DFT results

We ran r2SCAN on an O atom (bonded to 1 Ga and 3 Zn at 1.90 to 2.05 Å) in gallium zinc oxide (amorphous, 1 Ga per 1 Zn) (defect-free, melt-quenched sample 5) (remark: such values missed their lab check; a learned potential made the glass) and found that its quadrupole coupling C_Q of ¹⁷O is 1.24 MHz and its field-gradient asymmetry η is 0.58.
We ran r2SCAN on an O atom (bonded to 1 In and 2 Ga; 3.66 Å from the defect) at an O vacancy (charge 0; the missing O was bonded to 1 In and 2 Ga; nearest metals In at 1.5 Å, Ga at 1.8 Å, Ga at 2.5 Å, Ga at 3.0 Å and Ga at 3.6 Å) in indium gallium oxide (amorphous, 1 In per 1 Ga) (remark: such values missed their lab check; a learned potential made the glass) and found that its quadrupole coupling C_Q of ¹⁷O is 5.12 MHz and its field-gradient asymmetry η is 0.26.
When an O atom (bonded to 3 In; 3.24 Å from the defect) at an O vacancy holding two H (charge +2; as one H on metal and a hydroxyl; the missing O was bonded to 2 In and 1 Ga; nearest metals In at 2.0 Å, In at 2.1 Å, Ga at 2.8 Å, Ga at 3.0 Å and Ga at 3.4 Å) in a-InGaZnO (In:Ga:Zn = 3:2:1) is calculated with HSE06 on r²SCAN geometries (remark: such values missed their lab check; a learned potential made the glass), the quadrupole coupling C_Q of ¹⁷O is 4.23 MHz.
We ran HSE06 on r²SCAN geometries on an O atom (bonded to 2 In, 1 Ga and 1 Zn; to 1 In, 1 Ga and 1 Zn without the defect; 2.54 Å from the defect) at interstitial H (charge -1; as H on metal; nearest metals Zn at 1.7 Å, Zn at 1.8 Å, In at 3.0 Å, Ga at 3.0 Å and In at 3.2 Å) in a-InGaZnO (In:Ga:Zn = 2:1:2) (remark: such values missed their lab check; a learned potential made the glass; usually not the lowest form at this charge) and found that its quadrupole coupling C_Q of ¹⁷O is -3.46 MHz.
We ran r2SCAN on an O atom (bonded to 2 In and 2 Ga; 3.57 Å from the defect) at an O vacancy (charge +2; the missing O was bonded to 2 In and 1 Ga; nearest metals Ga at 2.0 Å, In at 2.2 Å, In at 2.6 Å, In at 3.0 Å and Ga at 3.4 Å) in indium gallium oxide (amorphous, 2 In per 1 Ga) (remark: such values missed their lab check; a learned potential made the glass) and found that its quadrupole coupling C_Q of ¹⁷O is 2.95 MHz and its field-gradient asymmetry η is 0.03.
When an O atom (bonded to 4 Zn; 2.97 Å from the defect) at an O vacancy holding one H (charge -1; as H on metal; the missing O was bonded to 4 Zn; nearest metals Zn at 1.6 Å, Zn at 1.7 Å, Zn at 1.7 Å, Zn at 2.2 Å and Zn at 3.5 Å) in gallium zinc oxide (amorphous, 1 Ga per 5 Zn) is calculated with HSE06 on r²SCAN geometries (remark: such values missed their lab check; a learned potential made the glass; metals trap two of the electrons, and in HSE06 such forms are almost never as stable as charge +1), the quadrupole coupling C_Q of ¹⁷O is -1.93 MHz.
We ran r2SCAN on an O atom (bonded to 4 In at 2.14 to 2.27 Å) in amorphous In-Zn oxide (In:Zn = 5:1) (defect-free, quenched sample 3) (remark: such values missed their lab check; a learned potential made the glass) and found that its quadrupole coupling C_Q of ¹⁷O is 1.71 MHz and its field-gradient asymmetry η is 0.62.
When an O atom (bonded to 1 In, 1 Ga and 2 Zn; 3.11 Å from the defect) at an O vacancy (charge 0; the missing O was bonded to 3 In and 1 Zn; nearest metals In at 2.0 Å, Zn at 2.4 Å, In at 2.5 Å, In at 2.5 Å and In at 3.0 Å) in amorphous In-Ga-Zn oxide (In:Ga:Zn = 1:3:6) is calculated with r2SCAN (remark: such values missed their lab check; a learned potential made the glass; it may ionize in a larger cell), the quadrupole coupling C_Q of ¹⁷O is -2.18 MHz and the field-gradient asymmetry η is 0.26.
We ran HSE06 on r²SCAN geometries on an O atom (bonded to 2 In and 1 Ga; 3.23 Å from the defect) at an O vacancy holding one H (charge +1; as H on metal; the missing O was bonded to 1 In and 2 Ga; nearest metals Ga at 1.8 Å, In at 1.9 Å, Ga at 2.8 Å, Ga at 3.3 Å and Ga at 3.4 Å) in amorphous In-Ga-Zn oxide (In:Ga:Zn = 2:3:1) (remark: such values missed their lab check; a learned potential made the glass) and found that its quadrupole coupling C_Q of ¹⁷O is 5.35 MHz.
We ran HSE06 on r²SCAN geometries on an O atom (bonded to 2 In and 2 Zn; 3.15 Å from the defect) at an O vacancy holding one H (charge -1; as H on metal; the missing O was bonded to 1 In, 1 Ga and 1 Zn; nearest metals Ga at 1.7 Å, In at 2.2 Å, Zn at 2.4 Å, Zn at 3.1 Å and Zn at 3.2 Å) in a-InGaZnO (In:Ga:Zn = 1:1:2) (remark: such values missed their lab check; a learned potential made the glass; it may ionize in a larger cell; metals trap two of the electrons, and in HSE06 such forms are almost never as stable as charge +1) and found that its quadrupole coupling C_Q of ¹⁷O is 2.51 MHz.
When an O atom (bonded to 2 Ga and 1 Zn at 1.87 to 1.94 Å) in amorphous In-Ga-Zn oxide (In:Ga:Zn = 1:4:1) (defect-free, quenched sample 8) is calculated with HSE06 on r²SCAN geometries (remark: such values missed their lab check; a learned potential made the glass), the quadrupole coupling C_Q of ¹⁷O is 5.63 MHz.
We ran HSE06 on r²SCAN geometries on an O atom (bonded to 1 In, 1 Ga and 1 Zn at 1.88 to 2.14 Å) in amorphous In-Ga-Zn oxide (In:Ga:Zn = 1:2:1) (defect-free, quenched sample 6) (remark: such values missed their lab check; a learned potential made the glass) and found that its quadrupole coupling C_Q of ¹⁷O is 2.17 MHz.
We ran HSE06 on r²SCAN geometries on an O atom (bonded to 1 Ga and 2 Zn; 2.10 Å from the defect) at interstitial H (charge -1; as a hydroxyl; nearest metals Zn at 2.3 Å, Ga at 2.5 Å, Ga at 3.1 Å, Zn at 3.4 Å and Ga at 3.4 Å) in gallium zinc oxide (amorphous, 2 Ga per 1 Zn) (remark: such values missed their lab check; a learned potential made the glass; metals trap two of the electrons; the sign means little, as η is near 1) and found that its quadrupole coupling C_Q of ¹⁷O is 4.21 MHz.
When an O atom (bonded to 1 In and 3 Zn; to 1 In, 1 Ga and 2 Zn without the defect; 1.92 Å from the defect) at an O vacancy with two H 3.6 and 3.9 Å away (charge +2; as one H on metal and a hydroxyl; the missing O was bonded to 1 In and 3 Zn; the metals nearest to the vacant site are Zn at 1.7 Å, Zn at 2.2 Å, Zn at 2.2 Å, In at 2.5 Å and Zn at 3.0 Å) in a-InGaZnO (In:Ga:Zn = 2:1:3) is calculated with r2SCAN (remark: such values missed their lab check; a learned potential made the glass), the quadrupole coupling C_Q of ¹⁷O is 1.65 MHz and the field-gradient asymmetry η is 0.30.
When an O atom (bonded to 1 In and 2 Ga; 2.60 Å from the defect) at interstitial H (charge -1; as H on metal; nearest metals In at 1.8 Å, In at 2.0 Å, Ga at 2.8 Å, Ga at 2.8 Å and In at 3.2 Å) in indium gallium oxide (amorphous, 1 In per 5 Ga) is calculated with r2SCAN (remark: such values missed their lab check; a learned potential made the glass; usually not the lowest form at this charge; includes a lasting rearrangement of the glass), the quadrupole coupling C_Q of ¹⁷O is 4.85 MHz and the field-gradient asymmetry η is 0.23.
We ran HSE06 on r²SCAN geometries on an O atom (neighbours Zn at 1.96 Å (which has 3 O), Zn at 1.98 Å (4 O), Zn at 2.17 Å (4 O), In at 2.18 Å (6 O); 2.78 Å from the defect) at interstitial H (charge -1; as H on metal; nearest metals Zn at 1.7 Å, In at 1.9 Å, Zn at 2.9 Å, Zn at 3.3 Å and Zn at 3.4 Å) in indium zinc oxide (amorphous, 1 In per 1 Zn) (remark: such values missed their lab check; a learned potential made the glass; usually not the lowest form at this charge; includes a lasting rearrangement of the glass) and found that its quadrupole coupling C_Q of ¹⁷O is -2.58 MHz and its field-gradient asymmetry η is 0.25.
We ran HSE06 on r²SCAN geometries on an O atom (bonded to 2 In, 1 Ga and 1 Zn at 1.88 to 2.53 Å) in a-InGaZnO (In:Ga:Zn = 3:1:1) (defect-free, melt-quenched sample 6) (remark: such values missed their lab check; a learned potential made the glass; the sign means little, as η is near 1) and found that its quadrupole coupling C_Q of ¹⁷O is 2.94 MHz.
When an O atom (bonded to 4 Zn; to 1 In and 3 Zn without the defect; 2.85 Å from the defect) at interstitial H (charge -1; as a hydroxyl; nearest metals Zn at 2.4 Å, Zn at 2.4 Å, Zn at 2.7 Å, Zn at 2.7 Å and Zn at 3.0 Å) in indium zinc oxide (amorphous, 1 In per 5 Zn) is calculated with HSE06 on r²SCAN geometries (remark: such values missed their lab check; a learned potential made the glass; it may ionize in a larger cell; metals trap two of the electrons, and in HSE06 such forms are almost never as stable as charge +1; includes a lasting rearrangement of the glass), the quadrupole coupling C_Q of ¹⁷O is 1.40 MHz.
We ran r2SCAN on an O atom (bonded to 2 In and 2 Zn at 1.91 to 2.26 Å) in amorphous In-Zn oxide (In:Zn = 2:1) (defect-free, quenched sample 5) (remark: such values missed their lab check; a learned potential made the glass) and found that its quadrupole coupling C_Q of ¹⁷O is -1.99 MHz and its field-gradient asymmetry η is 0.68.
We ran LAK on r²SCAN geometries on an O atom (bonded to 1 In and 2 Ga; 3.69 Å from the defect) at an O vacancy (charge +2; the missing O was bonded to 1 In and 2 Ga; nearest metals Ga at 2.0 Å, In at 2.6 Å, Zn at 2.8 Å, Ga at 2.8 Å and Ga at 3.2 Å) in amorphous InGaZnO4 of low density (5.24 g/cm³) (remark: such values missed their lab check; a learned potential made the glass; includes a lasting rearrangement of the glass) and found that its quadrupole coupling C_Q of ¹⁷O is 4.84 MHz.
We ran HSE06 on r²SCAN geometries on an O atom (bonded to 1 In and 2 Ga at 1.97 to 2.12 Å) in amorphous In-Ga oxide (In:Ga = 1:2) (defect-free, quenched sample 4) (remark: such values missed their lab check; a learned potential made the glass) and found that its quadrupole coupling C_Q of ¹⁷O is 5.19 MHz.
We ran r2SCAN on an O atom (bonded to 2 Ga; 3.73 Å from the defect) at interstitial H (charge -1; as a hydroxyl; nearest metals Ga at 2.4 Å, Ga at 2.5 Å, Ga at 2.8 Å, Ga at 3.0 Å and Ga at 3.2 Å) in gallium zinc oxide (amorphous, 5 Ga per 1 Zn) (remark: such values missed their lab check; a learned potential made the glass; metals trap two of the electrons; includes a lasting rearrangement of the glass) and found that its quadrupole coupling C_Q of ¹⁷O is 4.52 MHz and its field-gradient asymmetry η is 0.88.
We ran HSE06 on r²SCAN geometries on an O atom (bonded to 1 In and 2 Ga; 2.60 Å from the defect) at interstitial H (charge -1; as H on metal; nearest metals Ga at 1.6 Å, In at 2.6 Å, Ga at 2.7 Å, Zn at 2.7 Å and Ga at 2.8 Å) in amorphous In-Ga-Zn oxide (In:Ga:Zn = 2:1:1) (remark: such values missed their lab check; a learned potential made the glass; usually not the lowest form at this charge; the sign means little, as η is near 1) and found that its quadrupole coupling C_Q of ¹⁷O is -3.82 MHz.
When an O atom (bonded to 1 In and 2 Zn; 3.83 Å from the defect) at interstitial H (charge +1; as a hydroxyl; nearest metals Zn at 2.5 Å, Zn at 2.5 Å, Zn at 2.7 Å, Zn at 2.7 Å and In at 2.8 Å) in indium zinc oxide (amorphous, 1 In per 2 Zn) is calculated with HSE06 on r²SCAN geometries (remark: such values missed their lab check; a learned potential made the glass), the quadrupole coupling C_Q of ¹⁷O is 4.51 MHz.
We ran LAK on r²SCAN geometries on an O atom (bonded to 2 In and 2 Zn; 3.75 Å from the defect) at an O vacancy (charge 0; the missing O was bonded to 4 Zn; nearest metals Zn at 1.6 Å, Zn at 1.9 Å, Zn at 1.9 Å, Zn at 3.0 Å and In at 3.6 Å) in a-InGaZnO (In:Ga:Zn = 1:1:4) (remark: such values missed their lab check; a learned potential made the glass) and found that its quadrupole coupling C_Q of ¹⁷O is -3.65 MHz.
When an O atom (bonded to 1 Ga and 3 Zn at 1.92 to 2.13 Å) in gallium zinc oxide (amorphous, 1 Ga per 2 Zn) (defect-free, melt-quenched sample 5) is calculated with HSE06 on r²SCAN geometries (remark: such values missed their lab check; a learned potential made the glass), the quadrupole coupling C_Q of ¹⁷O is 3.09 MHz.
When an O atom (bonded to 3 In; 3.25 Å from the defect) at an O vacancy holding two H (charge 0; as two H on metals; the missing O was bonded to 3 In; nearest metals In at 2.2 Å, In at 2.3 Å, In at 2.4 Å, In at 3.2 Å and In at 3.2 Å) in In$_2$O$_3$ (amorphous) is calculated with r2SCAN (remark: such values missed their lab check; a learned potential made the glass), the quadrupole coupling C_Q of ¹⁷O is 6.17 MHz and the field-gradient asymmetry η is 0.25.
When an O atom (bonded to 3 In; 3.06 Å from the defect) at an O vacancy holding one H (charge +1; as H on metal; the missing O was bonded to 2 In and 1 Ga; nearest metals Ga at 2.0 Å, In at 2.3 Å, In at 2.7 Å, Zn at 3.7 Å and Ga at 3.8 Å) in amorphous In-Ga-Zn oxide (In:Ga:Zn = 10:1:1) is calculated with LAK on r²SCAN geometries (remark: such values missed their lab check; a learned potential made the glass), the quadrupole coupling C_Q of ¹⁷O is 4.92 MHz.
We ran HSE06 on r²SCAN geometries on an O atom (bonded to 3 Ga; 2.85 Å from the defect) at interstitial H (charge -1; as a hydroxyl; nearest metals Ga at 2.4 Å, Ga at 2.5 Å, Ga at 2.7 Å, Ga at 3.3 Å and Ga at 3.3 Å) in Ga$_2$O$_3$ (amorphous) (remark: such values missed their lab check; a learned potential made the glass; metals trap two of the electrons; includes a lasting rearrangement of the glass) and found that its quadrupole coupling C_Q of ¹⁷O is 6.53 MHz.
When an O atom (bonded to 1 In and 3 Zn at 1.94 to 2.15 Å) in indium zinc oxide (amorphous, 1 In per 3 Zn) (defect-free, melt-quenched sample 7) is calculated with r2SCAN (remark: such values missed their lab check; a learned potential made the glass), the quadrupole coupling C_Q of ¹⁷O is -1.60 MHz and the field-gradient asymmetry η is 0.65.
When an O atom (bonded to 1 In and 2 Ga; 2.55 Å from the defect) at an O vacancy with one H 2.1 Å away (charge -1; as H on metal; the missing O was bonded to 1 In, 1 Ga and 1 Zn; the metals nearest to the vacant site are Zn at 1.5 Å, Ga at 1.6 Å, In at 2.4 Å, Ga at 3.1 Å and Zn at 3.3 Å) in a-InGaZnO (In:Ga:Zn = 1:3:2) is calculated with HSE06 on r²SCAN geometries (remark: such values missed their lab check; a learned potential made the glass; the structure isn't a minimum in HSE06; metals trap two of the electrons, and in HSE06 such forms are almost never as stable as charge +1), the quadrupole coupling C_Q of ¹⁷O is 5.57 MHz.
When an O atom (bonded to 4 In; to 3 In without the defect; 3.28 Å from the defect) at an O vacancy (charge 0; the missing O was bonded to 4 In; nearest metals In at 1.8 Å, In at 2.1 Å, In at 2.2 Å, In at 2.8 Å and In at 3.5 Å) in amorphous In-Ga-Zn oxide (In:Ga:Zn = 4:1:1) is calculated with r2SCAN (remark: such values missed their lab check; a learned potential made the glass; includes a lasting rearrangement of the glass), the quadrupole coupling C_Q of ¹⁷O is -2.19 MHz and the field-gradient asymmetry η is 0.81.